Task: estimate the r2SCAN+rVV10 result for the reaction Ta(NMe2)5 → Ta(NMe2)4* + NMe2* (Ta(NMe2)5 = pentakis(dimethylamido)tantalum) at a full inhibitor layer of (dimethylamino)trimethylsilane (bound by SiMe3(NMe2) → SiC5H14N* + ½ H2; 2.0 per nm²) on bare (110) face of tungsten (1.48 nm² cell) (remark: the inhibitors move aside, over an unknown barrier).
Answer: transition-state Ta–N distance (reacting atoms) 2.96 Å and transition-state N–W distance (reacting atoms) 2.29 Å

Task: estimate the DFT-r2SCAN result for Te on As's site at the As core of the 30° Shockley partial in GaAs [F-43m] (Burgers vector 1/6⟨112⟩, line along ⟨110⟩, glide plane (111), core structure: glide set, with its core atoms paired along the line, one defect per 16.0 Å of line).
Answer: distance between Te and its closest neighboring atom at the core, charge -1 2.58 Å, Löwdin Q(Te), core site, charge state -1 0.15 e, distance of the lowest-energy site from the dislocation core centre, charge state -1 0.9 Å and percentage excess in Voronoi volume, in the pristine core, at its preferred site in charge state -1 4.6 %

Q: What does r2SCAN+rVV10 give for the reaction Si-O + NH3 → Si-NH2 + H-O of one molecule with one Si-O bond in amorphous MgSiO3 (at one 1.65 Å bond picked for a low transition state, with the attacked Si bonded to 4 O, and the leaving O to 1 Si and 2 Mg at angles of 93° and 113° to the bond) (remark: a learned potential made the glass; other bonds change too)?
A: The zero-point contribution to the precursor-state energy (referenced to the gas-phase molecule and pristine glass) is 0.13 eV and the ΔZPE of reaction (vs. free molecule + bare glass) is 0.10 eV.

Q: What does ωB97M-V//ωB97X-D3(BJ) give for the reaction SnFCl(g) → SnF(g) + Cl(g) (remark: not checked against measurements)?
A: The BDE(0 K) is 4.03 eV.

Q: What does TASK give for a Si dangling bond with three O back bonds near the interface of SiO2 on 4H-SiC{0001} polar faces (4.6 Å into the amorphous SiO2 from interface 1, the Si face, (0001), of 4H-SiC against SiO2) (remark: one site in one model; the same calculation in HSE06 missed its lab check)?
A: The spacing of the (q/q−1) and (q+1/q) charge transition levels, U_eff = ε(q/q−1) − ε(q+1/q), at q = 0 is 1.56 eV.

Task: estimate the DFT-PBEsol result for rutile TiO2 ((101) film at -1% biaxial strain, space group P21/c, the ideal rutile cell's axes) (remark: not checked against measurements).
Answer: length of lattice vector a 4.570 Å, b lattice parameter 4.547 Å, lattice constant c 2.946 Å, V_cell/Z 30.61 Å3 and maximum angular distortion of the unit cell from 90° 0.9 degrees

Task: estimate the HSE06 on r2SCAN geometries result for a Zn atom (bonded to 4 O; 3.97 Å from the defect) at interstitial H (charge +1; as a hydroxyl; nearest metals Zn at 2.5 Å, Zn at 2.5 Å, Zn at 2.6 Å, Zn at 2.7 Å and Ga at 3.2 Å) in a-InGaZnO (In:Ga:Zn = 1:1:4) (remark: such values missed their lab check; a learned potential made the glass).
Answer: C_Q(⁶⁷Zn) -20.2 MHz

Q: What does DFT (LDA) give for wurtzite GaN with Ge on 18.8% of the cation sites and compensating vacancies on 6.25% of the cation sites (stress-free, one quasi-random Ga36Ge9N48 cell, lowest unconstrained path found for polarization reversal in 48 formula units) (remark: not checked against measurements)?
A: The activation barrier for ferroelectric switching is 94.6 meV per formula unit.

Q: What does LAK on r2SCAN geometries give for an O atom (bonded to 3 Ga at 1.83 to 1.95 Å) in a-InGaZnO (In:Ga:Zn = 1:2:1) (defect-free, quenched sample 2) (remark: such values missed their lab check; a learned potential made the glass)?
A: The ¹⁷O quadrupolar coupling constant C_Q is 4.67 MHz.

Task: estimate the transition-state theory on r2SCAN+rVV10 result for dicarbonyl(cyclopentadienyl)(ethyl)ruthenium adsorbed on a full inhibitor layer of acetic acid (bound by AcOH + NH2* → C2H3O2* + NH3; 4.3 per nm²) on a-Si3N4 with 4.3 NH2/nm² and 4.3 NH/nm² (1.16 nm² cell, gas at 10 Pa) (remark: not checked against measurements; one patch of a glass that a learned potential made; the slab has a lower form; with estimated vibrations).
Answer: log10 of the equilibrium fractional coverage by the intact molecule at 250 °C, ignoring reactions -6.8

Q: What does PBEsol ΔSCF on r2SCAN+rVV10 geometries give for a C atom (bonded to 2 H and 2 C; one of 2 alike) of intact adsorbed BuSH on clean (001) face of TiSi2 in the C54 structure (coverage 0.64 per nm²) (remark: its lab check passed, but had no case like this; the thin slab distorts; the surface is metastable, as it has a lower form; the hole is probably overscreened in this small cell)?
A: The Fermi-referenced C 1s XPS binding energy calibrated to a single measured peak is 285.71 eV.

Task: estimate the PBE0-D3(BJ)//ωB97X-D3(BJ) result for the gas-phase dissociative electron attachment e⁻ + ZrI3 → ZrI2⁻ + I (remark: not checked against measurements; includes a large, rough spin-orbit shift; a ground state's spin is unsure).
Answer: 0 K thermochemical threshold energy 2.23 eV

Q: What does r2SCAN+rVV10 give for (cyclopentadienyl)tris(dimethylamido)hafnium adsorbed on a full inhibitor layer of hexanethiol (bound by HexSH + OH* → C6H13S* + H2O; 4.2 per nm²), less one molecule per cell, on a-HfO2 with a surface OH coverage of 6.7 per nm² (1.19 nm² cell) (remark: one patch of a glass that a learned potential made; the reference layer relaxed to a lower form)?
A: The minimum distance between hydrogen atoms of the molecule and hydrogen atoms of the inhibitors is 2.13 Å, the precursor Hf height above the top non-hydrogen atom of the undisturbed layer is 1.2 Å and the adsorbate net charge from Bader analysis is 0.01 e.

Q: What does ωB97M(2)//PBE0-D3(BJ) give for the gas-phase reaction [Ga(vinyl)Cl2]2 → 2 Ga(vinyl)Cl2 (remark: not checked against measurements)?
A: The dissociation enthalpy (T = 298 K) is 91.7 kJ mol⁻¹.

Task: estimate the DFT-r2SCAN result for an O atom (bonded to 1 In and 2 Ga; 3.68 Å from the defect) at interstitial H (charge +1; as a hydroxyl; nearest metals Zn at 2.4 Å, Ga at 2.5 Å, Zn at 2.7 Å, Zn at 3.3 Å and Zn at 3.3 Å) in a-InGaZnO4 at a low density of 4.75 g/cm³ (remark: such values missed their lab check; a learned potential made the glass; includes a lasting rearrangement of the glass).
Answer: ¹⁷O quadrupolar coupling constant C_Q 6.14 MHz and quadrupolar asymmetry parameter ηQ 0.34

Task: estimate the rev-vdW-DF2 result for Ru(cyclo[CCHCHCHCHCH]) adsorbed at the (0001) face of Ru (remark: this method missed its lab check).
Answer: formation energy relative to Ru(s), CH4(g) and H2(g) 6.07 eV

Task: estimate the RPBE ΔSCF on r2SCAN+rVV10 geometries result for a surface Ru atom (bonded to 6 Al and 4 Ru, and to O of the adsorbate; level with the adsorbate-free surface's top heavy atom) beside intact adsorbed CF3COOH on pristine RuAl(110) (coverage 1.00 per nm²) (remark: its lab check passed, but had no case like this; its calibration, in a metal, may not carry over).
Answer: Fermi-referenced Ru 3d5/2 XPS binding energy calibrated to a single measured peak 278.68 eV

Q: What does TASK on r2SCAN+rVV10 geometries give for a polar Pca2_1 Hf0.5Zr0.5O2(001) slab between the B faces of two ZrB2(0001) electrodes shorted together (8 cation planes thick, ordered alloy, AlB2-type ZrB2 strained to fit the film, abrupt single-domain model, polarization counted from cubic fluorite) (remark: the same calculation in r2SCAN+rVV10 missed its lab check; includes any change in the interface's bonding)?
A: The switching-induced shift of the electron injection barrier (P away from minus toward the electrode) is -0.46 eV.

Task: estimate the HSE06 at r2SCAN's lattice result for a pair made of S incorporated on the O sublattice and C incorporated on the Si sublattice (S_O–C_Si) in low quartz (silicon dioxide) (charge 0, C1 symmetry).
Answer: average distance between the defect C atom and 3 neighboring O atoms 1.377 Å

Q: What does CCSD(T)//ωB97X-D3(BJ) give for the gas-phase conversion of TiBr4 to Ti(OOH)Br3 via protonolysis by H2O2 with release of HBr (remark: the same calculation in ωB97M-V missed its lab check on transition metals' reaction enthalpies)?
A: The molar reaction enthalpy ΔrH at T = 298 K is -7.6 kJ mol⁻¹.

Task: estimate the transition-state theory on CCSD(T)//PBE0-D3(BJ) result for the gas-phase reaction InH2(OH) → InH + H2O (remark: not checked against measurements).
Answer: lg(k∞/s⁻¹) at T = 200 °C -7.1, lg(k∞/s⁻¹) at T = 300 °C -3.5 and lg(k∞/s⁻¹) at T = 400 °C -0.9

Q: What does transition-state theory on HSE06-D3(BJ)//r2SCAN+rVV10 give for HfCl4 adsorbed on a full inhibitor layer of 3-hexyne (bound by hexyne + H* → C6H11*; 2.7 per nm²), less one molecule per cell, on amorphous MoO3 slab with a surface OH density of 4.1 per nm², modeling the native oxide on molybdenum (1.46 nm² cell, gas at 10 Pa) (remark: not checked against measurements; one patch of a glass that a learned potential made; with estimated vibrations)?
A: The log10 of the equilibrium fractional coverage by the intact molecule at 250 °C, ignoring reactions is -3.5.

Q: What does ωB97M-V//ωB97X-D3(BJ) give for gaseous SnH2(CF3)⁺ (cation of: dihydrido(trifluoromethyl)tin)?
A: The ground-state multiplicity is 1.

Q: What does r2SCAN ΔSCF on HSE06 geometries give for an O atom (bonded to 2 Si at 1.64 Å with an angle of 144°; 4.1 Å from the defect's centre; 0.1 Å into the Si from the interface) at a Si dangling bond (backed by three Si) (charge 0; spin moment 1 μB; 0.6 Å into the Si from the interface) in a stack of HfSiO4 on (001)-oriented Si (remark: atoms' shifts narrowly missed their lab check; one small model of the interface; the mean of any spin-split line)?
A: The O 1s core-level shift relative to the same atom in the defect-free structure is 0.01 eV.

Task: estimate the a collision-limit estimate on PBE0-D3(BJ) result for the gas-phase reaction W(CF3)Cl5 → WCl5 + CF3 (remark: not checked against measurements; spin-orbit coupling is treated only roughly; at the collision or kT/h limit).
Answer: maximum possible log10 k∞ at 400 °C, k∞ in s⁻¹ 13.1

Task: estimate the B3LYP-D4/C-PCM with 12 explicit outer waters result for [ReO2(O2)(OH)(H2O)](aq) (roughly octahedral, singlet, ligand bound by 2 O; ligand, in any protonation state: peroxide) (remark: a species may have a lower form; a species often fell apart among outer waters).
Answer: average Re–O(ligand) bond length 1.950 Å, mean Re–oxo bond distance 1.715 Å, mean Re–O(hydroxo) distance 1.835 Å, mean Re–O(water) bond distance 2.329 Å, no. of H-bonds donated to outer H₂O 3 and number of HOH···solute hydrogen bonds from the outer waters 3

Task: estimate the r2SCAN-D4//ωB97X-D3(BJ) result for the gas-phase oxidative addition Ru(CO)4 + Si2H6 → Ru(SiH3)2(CO)4 (remark: the same calculation in ωB97M-V missed its lab check on activation energies).
Answer: enthalpy barrier at 298 K with respect to the free reactants on the singlet potential energy surface -19.6 kJ mol⁻¹

Q: What does r2SCAN+rVV10//rev-vdW-DF2 give for adsorbed NH3 on the Hf/N-terminated (100) surface of HfN (1.03 nm² cell) (remark: not checked against measurements; the program warned about an electronic state)?
A: The adsorption energy per adsorbate averaged over the adlayer, 6.8 per square nanometre, negative if bound is -1.10 eV, the adsorption energy per adsorbate averaged over the adlayer, 7.8 per square nanometre, negative if bound is -1.06 eV, the adsorption energy per adsorbate averaged over the adlayer, 8.8 per square nanometre, negative if bound is -0.98 eV and the adsorption energy per adsorbate averaged over the adlayer, 9.7 per square nanometre, negative if bound is -0.90 eV.

Task: estimate the ωB97M-V without VV10//ωB97X-D3(BJ) result for gaseous B(NHMe)3 (name: tris(methylamino)borane) (remark: not checked against measurements).
Answer: mean static electronic polarisability 11.9 Å3

Task: estimate the PBE0-D3(BJ)//ωB97X-D3(BJ) result for the gas-phase dissociative electron attachment e⁻ + InH2(OSiMe3) → InH2 + OSiMe3⁻ (remark: not checked against measurements).
Answer: 0 K thermochemical threshold energy 1.20 eV

Task: estimate the r2SCAN on HSE06 geometries result for a pair made of an interstitial C atom and a substitutional Pt atom (C_i–Pt_Si) in diamond cubic silicon [No. 227] (charge +1, spin 1/2, about Cs symmetry, nucleus: Pt with 5 Si at 2.40 to 2.68 Å, part of the defect, 3.6 Å from the atom with the most spin) (remark: transition-metal guests' couplings missed their lab check; in a test radical the isotropic part was over 25% off the all-electron value).
Answer: average of the three principal values of the ¹⁹⁵Pt hyperfine tensor -9.04 MHz and ¹⁹⁵Pt dipolar hyperfine constant A_dip (A∥ = A_iso + 2A_dip) 15.0 MHz

Task: estimate the r2SCAN-D4//ωB97X-D3(BJ) result for dissociative electron attachment to gas-phase TaH5 yielding H⁻ and TaH4 (remark: not checked against measurements).
Answer: 0 K thermochemical threshold energy 2.02 eV